Simulation summary

| Formula | Symmetry | Theory | Result |
|---|---|---|---|
| Fr2NaScF6 | Fm-3m | DFT-r2SCAN | electrons per atom (filled shells, Sc 3d) 1.0; band centre from the valence band top (filled shells, Sc 3d) -1.68 eV; electrons per atom (filled shells, F 2p) 5.7; band centre from the valence band top (filled shells, F 2p) -0.89 eV |
| monoclinic RbIn2TaCl8 | P2/m, #10 | r²SCAN+rVV10 | electrons per atom (filled shells, Cl 3p) 5.4; band centre from the valence band top (filled shells, Cl 3p) -3.46 eV |
| tetragonal La2Rh4PtGe3 | P-4m2, #115 | DFT-r2SCAN | electrons per atom (filled shells, La 5d) 2.0; band centre from the Fermi level (filled shells, La 5d) -2.79 eV; electrons per atom (filled shells, La 4f) 0.2; band centre from the Fermi level (filled shells, La 4f) -1.98 eV; electrons per atom (filled shells, Rh 4d) 8.4; band centre from the Fermi level (filled shells, Rh 4d) -2.71 eV |
| Rb3CaF6 | P-1 | DFT-r2SCAN | electrons per atom (filled shells, Rb 4p) 6.0; band centre from the valence band top (filled shells, Rb 4p) -7.29 eV; electrons per atom (filled shells, F 2p) 5.7; band centre from the valence band top (filled shells, F 2p) -1.02 eV |
| Mg2Al7 | P-31m | DFT-r2SCAN | electrons per atom (filled shells, Al 3p) 2.3; band centre from the Fermi level (filled shells, Al 3p) -4.00 eV |
| orthorhombic Ac2Te2S | Cmc2_1, #36 | r²SCAN+rVV10 | electrons per atom (filled shells, Ac 6d) 1.8; electrons per atom (filled shells, Ac 5f) 0.4; band centre from the valence band top (filled shells, Ac 5f) -2.33 eV; electrons per atom (filled shells, Te 5s) 1.6; band centre from the valence band top (filled shells, Te 5s) -9.76 eV; electrons per atom (filled shells, Te 5p) 4.5 |
| La2PdZn4Si3 | P-4m2 | DFT-r2SCAN | electrons per atom (filled shells, La 5d) 2.5; band centre from the Fermi level (filled shells, La 5d) -2.76 eV; electrons per atom (filled shells, La 4f) 0.2; band centre from the Fermi level (filled shells, La 4f) -1.99 eV; electrons per atom (filled shells, Pd 4d) 9.4; band centre from the Fermi level (filled shells, Pd 4d) -3.04 eV |
| monoclinic MgHf4Se8 | C2/m, #12 | DFT-r2SCAN | electrons per atom (filled shells, Hf 5d) 2.8; electrons per atom (filled shells, Se 4p) 4.6; band centre from the Fermi level (filled shells, Se 4p) -4.02 eV |
| orthorhombic MoPt2Ge3 | Pmc2_1, #26 | DFT-r2SCAN | electrons per atom (filled shells, Mo 4d) 5.5; band centre from the Fermi level (filled shells, Mo 4d) -2.77 eV; electrons per atom (filled shells, Pt 5d) 8.9; band centre from the Fermi level (filled shells, Pt 5d) -4.20 eV; electrons per atom (filled shells, Ge 4s) 1.4; band centre from the Fermi level (filled shells, Ge 4s) -9.49 eV |
| monoclinic La2Co5B4 | C2/m, #12 | DFT-r2SCAN | electrons per atom (filled shells, B 2p) 2.7; band centre from the Fermi level (filled shells, B 2p) -4.24 eV |
| La3CuZn2 | Cmmm | DFT-r2SCAN | electrons per atom (filled shells, La 5d) 2.6; band centre from the Fermi level (filled shells, La 5d) -1.69 eV; electrons per atom (filled shells, La 4f) 0.2; band centre from the Fermi level (filled shells, La 4f) -1.13 eV; electrons per atom (filled shells, Cu 3d) 9.7; band centre from the Fermi level (filled shells, Cu 3d) -3.03 eV |
| CaMg2F6 | C2/m | DFT-r2SCAN | electrons per atom (filled shells, F 2p) 5.8; band centre from the valence band top (filled shells, F 2p) -1.13 eV |
| monoclinic PtAu2Sn4 | C2/m, #12 | DFT-r2SCAN | electrons per atom (filled shells, Sn 5p) 2.5; band centre from the Fermi level (filled shells, Sn 5p) -3.72 eV |
| rhombohedral Sc4Ru2PdGa | R-3m, #166 | DFT-r2SCAN | electrons per atom (filled shells, Sc 3d) 1.8; band centre from the Fermi level (filled shells, Sc 3d) -2.14 eV; electrons per atom (filled shells, Ru 4d) 7.5; band centre from the Fermi level (filled shells, Ru 4d) -2.04 eV; electrons per atom (filled shells, Pd 4d) 9.2; band centre from the Fermi level (filled shells, Pd 4d) -3.92 eV |
| monoclinic C10H20Cl2N4Pd | P2_1/c, #14 | r²SCAN+rVV10 | electrons per atom (filled shells, C 2p) 2.8; band centre from the valence band top (filled shells, C 2p) -5.79 eV; electrons per atom (filled shells, Cl 3p) 5.5; band centre from the valence band top (filled shells, Cl 3p) -2.30 eV |
| Ti2InN | R-3m | DFT-r2SCAN | electrons per atom (filled shells, N 2p) 4.1; band centre from the Fermi level (filled shells, N 2p) -5.66 eV |
| aluminogermanate sodalite Na4Al3Ge3O12Cl | - | DFT-r2SCAN | electrons per atom (filled shells, Al 3p) 0.7; band centre from the valence band top (filled shells, Al 3p) -2.56 eV; electrons per atom (filled shells, Ge 4s) 0.5; band centre from the valence band top (filled shells, Ge 4s) -6.54 eV; electrons per atom (filled shells, Ge 4p) 1.0; band centre from the valence band top (filled shells, Ge 4p) -3.38 eV |
| GaSb | R-3m | r²SCAN+rVV10 | electrons per atom (filled shells, Sb 5p) 3.3; band centre from the valence band top (filled shells, Sb 5p) -3.16 eV |
| monoclinic CaLa7Sc8O24 | Pm, #6 | DFT-r2SCAN | electrons per atom (filled shells, O 2p) 4.9; band centre from the Fermi level (filled shells, O 2p) -1.43 eV |
| La2NiIr3Sb4 | P-4m2 | DFT-r2SCAN | electrons per atom (filled shells, La 5d) 2.2; band centre from the Fermi level (filled shells, La 5d) -2.57 eV; electrons per atom (filled shells, La 4f) 0.2; band centre from the Fermi level (filled shells, La 4f) -1.74 eV; electrons per atom (filled shells, Ni 3d) 9.0; band centre from the Fermi level (filled shells, Ni 3d) -1.59 eV |
| trigonal Li2Ba3TaO6 | P-3m1, #164 | DFT-r2SCAN | electrons per atom (filled shells, Ba 5p) 5.9; band centre from the Fermi level (filled shells, Ba 5p) -13.67 eV; electrons per atom (filled shells, Ta 5d) 2.3; band centre from the Fermi level (filled shells, Ta 5d) -5.70 eV; electrons per atom (filled shells, O 2p) 5.2; band centre from the Fermi level (filled shells, O 2p) -4.27 eV |
| triclinic KCrAs2O7 | P-1, #2 | r²SCAN+U | electrons per atom (filled shells, As 4p) 1.2; band centre from the valence band top (filled shells, As 4p) -5.44 eV; electrons per atom (filled shells, O 2p) 5.0; band centre from the valence band top (filled shells, O 2p) -3.13 eV |
| monoclinic La6AsSe5 | C2/m, #12 | r²SCAN+rVV10 | electrons per atom (filled shells, La 5d) 2.1; electrons per atom (filled shells, La 4f) 0.2; band centre from the Fermi level (filled shells, La 4f) -2.32 eV; electrons per atom (filled shells, As 4s) 1.4; band centre from the Fermi level (filled shells, As 4s) -10.76 eV; electrons per atom (filled shells, As 4p) 3.7 |
| hexagonal AcAl2 | P6/mmm, #191 | DFT-r2SCAN | electrons per atom (filled shells, Ac 6d) 2.1; band centre from the Fermi level (filled shells, Ac 6d) -1.75 eV; electrons per atom (filled shells, Ac 5f) 0.3; band centre from the Fermi level (filled shells, Ac 5f) -2.40 eV; electrons per atom (filled shells, Al 3p) 2.3; band centre from the Fermi level (filled shells, Al 3p) -2.05 eV |
| tetragonal Ba2PtZn3Ga4 | P-4m2, #115 | DFT-r2SCAN | electrons per atom (filled shells, Ga 4s) 1.5; band centre from the Fermi level (filled shells, Ga 4s) -6.08 eV; electrons per atom (filled shells, Ga 4p) 2.8; band centre from the Fermi level (filled shells, Ga 4p) -2.50 eV |
| cubic La4CuAl3O12 | Im-3m, #229 | DFT-r2SCAN | electrons per atom (filled shells, Al 3p) 0.6; band centre from the valence band top (filled shells, Al 3p) -4.07 eV; electrons per atom (filled shells, O 2p) 5.0; band centre from the valence band top (filled shells, O 2p) -2.30 eV |
| orthorhombic Ba5TiN4F2 | Amm2, #38 | DFT-r2SCAN | electrons per atom (filled shells, Ba 5p) 5.9; band centre from the valence band top (filled shells, Ba 5p) -13.02 eV; electrons per atom (filled shells, Ti 3d) 2.5; band centre from the valence band top (filled shells, Ti 3d) -1.83 eV; electrons per atom (filled shells, N 2p) 4.5; band centre from the valence band top (filled shells, N 2p) -1.42 eV |
| La2CoGa2 | P-1 | DFT-r2SCAN | electrons per atom (filled shells, La 5d) 2.2; band centre from the Fermi level (filled shells, La 5d) -1.90 eV; electrons per atom (filled shells, La 4f) 0.2; band centre from the Fermi level (filled shells, La 4f) -1.24 eV; electrons per atom (filled shells, Co 3d) 7.9; band centre from the Fermi level (filled shells, Co 3d) -1.70 eV |
| monoclinic Pd7In5 | C2/m, #12 | DFT-r2SCAN | electrons per atom (filled shells, Pd 4d) 9.4; band centre from the Fermi level (filled shells, Pd 4d) -3.01 eV; electrons per atom (filled shells, In 5s) 1.1; band centre from the Fermi level (filled shells, In 5s) -6.22 eV; electrons per atom (filled shells, In 5p) 2.0; band centre from the Fermi level (filled shells, In 5p) -3.51 eV |
| ScFe4Ga8 | I4/mmm | DFT-r2SCAN | electrons per atom (filled shells, Ga 4p) 2.3; band centre from the Fermi level (filled shells, Ga 4p) -4.32 eV |
| Sr2Al3Ge | Pmm2 | DFT-r2SCAN | electrons per atom (filled shells, Al 3p) 2.6; band centre from the Fermi level (filled shells, Al 3p) -2.21 eV; electrons per atom (filled shells, Ge 4s) 1.3; band centre from the Fermi level (filled shells, Ge 4s) -9.00 eV; electrons per atom (filled shells, Ge 4p) 3.5; band centre from the Fermi level (filled shells, Ge 4p) -2.62 eV |
| monoclinic Cs3RbAu2Bi2 | Pm, #6 | r²SCAN+rVV10 | electrons per atom (filled shells, Cs 5p) 6.0; band centre from the valence band top (filled shells, Cs 5p) -9.83 eV; electrons per atom (filled shells, Rb 4p) 6.0; band centre from the valence band top (filled shells, Rb 4p) -12.39 eV; electrons per atom (filled shells, Au 5d) 9.8; band centre from the valence band top (filled shells, Au 5d) -3.70 eV |